Calculated properties

When In3SbPAs in P3m1 is calculated with DFT-LDA (remark: doubtful: the cell and its end members may not have kept one structure), the alloy formation enthalpy from the P3m1 parent compounds In3P2As and In3Sb2As is 24.59 meV/atom.